First-principles data

At the DFT-PBEsol level, the neutral Ta_Ag defect in Ta3Ag (Pm-3n, No. 223) (supercell of 32 atoms, under silver-rich conditions) shows an E_form of -1.86 eV.